| crystal | space group | functional | result |
|---|---|---|---|
| Si₂O₉P₂ | C2/m | r²SCAN | D_calc 2.37 g/cm³; energy above the convex hull of competing phases 77 meV/atom; energy of cohesion 5.76 eV per atom |
| double perovskite MoMgSr₂O₆ | P2₁/c | r²SCAN+U | D_calc 5.28 g/cm³ |
| Pd3Cu2Zn | P-3m1 | PBEsol | D_calc 10.75 g/cm³; N(E_F) 0.21 per eV per atom |
| filled skutterudite Pt₄BaGe₁₂ | - | r²SCAN | D_calc 8.97 g/cm³; energy above the convex hull of competing phases 11 meV/atom; energy of cohesion 4.56 eV per atom; N(E_F) 0.51 per eV per atom |